First-principles data

## GaN (gallium nitride), Mn incorporated on the Ga sublattice (MnGa), doped at 1 in 18, biaxially strained by +4.5% in the (0001) plane
PBE results
lattice parameter a: 3.364 Å
lattice constant c: 5.115 Å
mean dopant–neighbour distance over the 4 closest atoms: 2.030 Å
relative variation of the volume per atom: -0.593 %

## MgMnMo2N4 [P-3m1], Cu substituting for Mg, 1 in 4
PBEsol results
average DOS within approximately ±0.4 eV of the Fermi level: 0.283 states/eV per atom
spin polarization P close to the Fermi level: -4.93 %
max. atomic spin moment m_s: 1.809 μ_B

## ordered Ga0.4Al0.6P [Cm, No. 8], (010) face, 7.7 Å thick layer
HSE06@PBE results
calculated E_g: 2.13 eV

## ordered Hf0.5Ti0.5O2 [Pmn21, No. 31], (100) face, 5.8 Å thick layer
TPSS results
ionization energy: 7.62 eV

## ZrPtS2Te2 [Pm], Br substituting for Te (next to 2 Pt and 1 Zr), 1 in 8
PBE results
average DOS within approximately ±0.4 eV of the Fermi level: 0.280 states/eV per atom

## intermetallic RuNiAl2, film, in (110) orientation,, t ≈ 10 Å, outermost Al atoms replaced with Ti
PBEsol results
average DOS within approximately ±0.2 eV of the Fermi level: 0.648 states/eV per atom

## lonsdaleite-type Sn, (10-10) face, film thickness: 8.0 Å, termination: H
PBEsol results
ionization energy: 4.55 eV

## MgZn5Te6 (magnesium zinc telluride) [P1, No. 1], neutral vacant Zn site (VZn) (site 2 of 5), 24 atoms/cell
PBEsol results
calculated widest gap in the density of states around E_F: 1.189 eV
calculated energy gap between occupied and unoccupied states: 0.000 eV

## ordered Na0.75Li0.25AlO2 [C2, No. 5], neutral vacant O site (VO) (site 3 of 4), 32 atoms/cell
PBE results
calculated widest gap in the density of states around E_F: 2.933 eV
calculated energy gap between occupied and unoccupied states: 2.933 eV

## wurtzite AlSb [P63mc, No. 186], (11-20) face, 8.7 Å thick layer
PBEsol results
ionization energy: 5.12 eV
observed: AlSb (phase not stated): ionisation energy = 5.22 eV (photothreshold)

## ordered In0.5Ga0.5Se [R3m, No. 160], isolated sheet, 3-layer-thick film
LDA results
remark: doubtful
ionization energy: 5.71 eV

## WGeSi [I4mm, No. 107], (110) face, 7.0 Å thick layer
RPBE results
work function φ: 4.42 eV

## ordered Al0.5In0.5BN2 [Cm, No. 8]
HSE06@PBE results
calculated E_g: 2.20 eV

## Cu2O (copper oxide) [Pn-3m, No. 224], Zn incorporated on the Cu sublattice (ZnCu), on 1 of 16 sublattice sites
PBEsol results
energy of substitution: 0.11 eV

## ordered Ge0.5SiSn0.5C [Cm, No. 8], neutral vacant Ge site (VGe), 36-atom cell, chemical potentials of the pure elements
LAK results
remark: doubtful: it includes the strain energy of another functional's geometry
E_form: 1.02 eV

## Sr4As2O, film, in (100) orientation,, thickness t ≈ 7 Å (ordered-cell indices), Pb substitution at the outermost Sr sites
r2SCAN results
calculated E_g: 0.00 eV